First-principles data

orthorhombic SnSiO4 (Pnc2, no. 30); rigid-ion Morse (force field) (remark: doubtful: it relaxed to a cell whose proportions differ from the given one's by over 8%); frequency of the lowest Γ-point optical mode (negative values denote imaginary frequencies): 170.9 cm^-1
HfSi2 (P6/mmm); optB88-vdW (remark: doubtful: it includes the strain energy of another functional's geometry); relative total energy (Cmcm phase taken as zero): 437.6 meV per atom